First-principles data

At the r2SCAN+rVV10 level, tetragonal Pt3RhO5 [P4_2/m] (remark: the magnetic order is undecided) shows a largest local moment of 0.79 μB, a magnetization of 0.00 T, an absolute DOS spin polarization at EF of 0.00 % and an E(lowest non-FM order) − E(FM) of -2 meV per magnetic atom. According to r2SCAN+rVV10, monoclinic CuZrSbO5 [Cc] has a total magnetic moment per atom of 0.00 μB per atom. At the r2SCAN+rVV10 level, a tetragonal AgHg2GaTe4(001) slab [I-42m] shows a VBM depth below vacuum of 5.25 eV. According to r2SCAN+U, by a search for non-collinear orders, AgMnF6 [P-1] has a total magnetization from a noncollinear calculation of 2.00 μB per formula unit. According to r2SCAN+rVV10, CaLuAgTe3 [P21/m] has a shear modulus G of 19 GPa and an elastic modulus (E) of 51 GPa. According to HSE06 with spin-orbit coupling where it matters, at 300 K, monoclinic FeSi2O6 [C2/c] (carriers: electrons) (remark: without spin-orbit coupling) has a conduction-band DOS effective mass from HSE06 of 25.60 m0. At the r2SCAN+U+rVV10 level, LaFe3O6 [Pna21] shows a ρ of 5.49 g/cm^3. According to r2SCAN, orthorhombic Mn5Ir3 [Pbam] has a total magnetic moment per atom of 0.45 μB per atom. At the r2SCAN level, tetragonal BaMnNi3ZnGaGeAs [P4/nmm] shows a shear modulus G of 23 GPa and an elastic modulus (E) of 63 GPa. According to r2SCAN, orthorhombic Ba2AgTaO5 [Cmcm] has a heat of formation of -2.72 eV atom⁻¹. According to r2SCAN, monoclinic NaCaNi2Ti8N12 [C2/m] has a volume per atom of 10.3 Å³/atom. At the r2SCAN level, orthorhombic Ba3SrO3 [Pmmn] shows a heat of formation of -2.38 eV atom⁻¹. According to r2SCAN, the (10-1) surface of CsRbKAuPb3Sn [Pc] (another cut) (remark: may be polar) has a specific surface energy of 0.22 J/m2. At the r2SCAN level, cubic MoC [Fm-3m] shows a ρ of 8.65 g/cm^3, an E_coh of 6.46 eV atom⁻¹ and a D(EF) of 0.583 per eV per atom. In the lab, it shows a density of 9.15 g/cm³ (fcc). According to r2SCAN+U, Ba5Mn3Ru2O15 [R-3m] has a volume per atom of 13.4 Å³/atom. At the r2SCAN+U+rVV10 level, rhombohedral Cs4MnCl6 [R-3c] (remark: the magnetic order is undecided) shows a largest local moment of 4.53 μB, a magnetization of 0.00 T and an E(lowest non-FM order) − E(FM) of 0.0 meV per magnetic atom.